## orthorhombic BAl<sub>2</sub>InN<sub>3</sub>P (space group Amm2)
r2SCAN+rVV10 results
cell volume per atom: 12.2 Å3/atom

## tetragonal In<sub>2</sub>CuPSe<sub>2</sub> (space group I-4m2), 8 GPa
WC results
lowest ω<sub>opt</sub>(Γ) (< 0 if imaginary): 10.75 cm⁻¹

## NiAs-type NbS
GGA-PBEsol results
ab-plane electron-phonon resistivity at 300 K: 34.74 μΩ cm
ρ<sub>ph</sub>(300 K) along c: 33.29 μΩ cm
e-ph coupling constant: 1.092
mean free path of electrons at 300 K: 2.472 nm

## tetragonal Zn<sub>6</sub>Pd<sub>4</sub>ScZr (space group I4mm)
HSE results
density of electronic states g(E) within roughly 0.4 eV on either side of the Fermi level: 0.378 states/eV per atom

## tetragonal MgC<sub>2</sub> (space group P4<sub>2</sub>/mnm), under biaxial strain of +1.6% in the (110) plane
r²SCAN results
E<sub>strained</sub> − E<sub>unstrained</sub>: 3.847 meV per atom
average in-plane normal stress (+ tensile, − compressive): 2.908 GPa

## rhombohedral ordered Ga<sub>0.6</sub>Al<sub>0.4</sub>P<sub>0.4</sub>Sb<sub>0.6</sub> (space group R3m)
MACE-MPA-0 (machine-learned potential) results
elastic tensor component C<sub>44</sub>: 25.66 GPa
Poisson's ratio (Voigt–Reuss–Hill average): 0.299
Vickers hardness (empirical model): 4.334 GPa
polycrystalline P-wave velocity: 4.739 km s⁻¹
aggregate shear-wave velocity V<sub>S</sub>: 2.537 km s⁻¹
θ<sub>D</sub> from the mean sound velocity: 285.8 K

## SrZrSO6 (space group P312)
GGA-PBEsol results
lowest ω<sub>opt</sub>(Γ) (< 0 if imaginary): 43.05 cm⁻¹
mean clamped-ion dielectric constant: 3.764
n<sub>avg</sub> (long-wavelength limit, mean over directions): 1.940
double refraction (n<sub>e</sub> − n<sub>o</sub>): -0.265

## cubic SnNi<sub>4</sub>Ag (space group F-43m)
GGA-PBEsol results
density of electronic states g(E) within roughly 0.2 eV on either side of the Fermi level: 1.092 states/eV per atom
polycrystalline shear modulus in the Voigt-Reuss-Hill approximation: 44.40 GPa
polycrystalline Young's modulus (Hill): 122.5 GPa
elastic tensor component C<sub>11</sub>: 217.6 GPa
elastic tensor component C<sub>12</sub>: 144.3 GPa
elastic tensor component C<sub>44</sub>: 50.46 GPa

## tetragonal NiMoNb<sub>2</sub> (space group P4/mmm)
GGA-PBEsol results
cell volume per atom: 15.2 Å3/atom

## tetragonal GeSi<sub>5</sub> (space group I-4m2), uniaxially strained by -1.6% along [001]
Tersoff (force field) results
E<sub>strained</sub> − E<sub>unstrained</sub>: 1.548 meV per atom
stress along the uniaxial loading direction (positive for tension): -1.504 GPa

## NbV3Pd8 (space group C2/m)
PET-MAD-S 1.6 (machine-learned potential) results
cell volume per atom: 14.5 Å3/atom

## rhombohedral HfBi<sub>2</sub>MgO<sub>6</sub> (space group R3)
DFT-LDA results
mean clamped-ion dielectric constant: 5.598
n<sub>avg</sub> (long-wavelength limit, mean over directions): 2.366
double refraction (n<sub>e</sub> − n<sub>o</sub>): -0.072

## rhombohedral CdThNAs (space group R-3m), uniaxially strained by -1.5% along [11-20]
SevenNet-0+D3(BJ) (machine-learned potential) results
remark: without LO-TO splitting
highest phonon wavenumber at q = 0 (without LO–TO splitting): 542 cm⁻¹

## tetragonal NiZnP (space group P4/nmm)
optB86b-vdW results
cell volume per atom: 13.2 Å3/atom

## tetragonal Al<sub>3</sub>MoTi<sub>4</sub> (space group I4/mmm)
HSE results
density of electronic states g(E) within roughly 0.2 eV on either side of the Fermi level: 0.574 states/eV per atom

## SiC (space group P42/mnm)
DFT-LDA results
ΔH<sub>f</sub>: -0.17 eV per atom
experimental value: SiC (phase not stated): formation enthalpy = -65.3 kJ/mol (298 K, marked uncertain)